Simulation summary

| Formula | System | Method | Remark | ΔBE(Ge 2p) vs. the interior average of defect-free Si0.5Ge0.5 [eV] | ΔE_init(Ge 2p) relative to the mean binding energy inside defect-free Si0.5Ge0.5 [eV] | Ge 2p final-state shift vs. the average peak position in the interior of the pristine Si0.5Ge0.5 [eV] |
|---|---|---|---|---|---|---|
| coherently strained Si0.5Ge0.5 on (001) silicon | Ge atom (bonded to 2 Si at 2.41 to 2.53 Å and 1 Ge at 2.45 Å; 2.1 Å from the defect's centre; 6.3 Å into the Si0.5Ge0.5 from the interface) at a Ge vacancy (charge 0; 7.8 Å into the Si0.5Ge0.5 from the interface) in a stack | PBEsol ΔSCF on HSE06 geometries | atoms' shifts narrowly missed their lab check; one small model of the interface | -0.26 | 0.03 | -0.29 |